Calculated properties

Crystal  Space group  System  Method  Average long-lived magnetic moment of the Mn atoms from DMFT [μB]
cesium manganese trichloride  P6₃/mmc, #194  double counting: following, kelvin: 600  PBEsol+DMFT at 600 K  4.8
NaMnCl3  R-3  double counting: following, kelvin: 600  PBEsol+DMFT at 600 K  4.9
Li2MnCl4  Imma  double counting: following, kelvin: 600  PBEsol+DMFT at 600 K  4.9